Calculated properties

Compound & System & Functional & Remark & Thermodynamic charge transition level ε(+1/-1) relative to the valence band maximum of monolayer WSe$_{2}$ [eV] \\
\hline
interstitial hydrogen near the interface between amorphous HfO$_{2}$ and monolayer WSe$_{2}$ & d = 5.3 Å from interface 1 into a-HfO$_{2}$, bonding: 1 O (q = +1), 3 Hf (q = -1) & HISS & one site in one model; its depth differs with its charge; the same calculation in HSE06 missed its lab check & 1.63 \\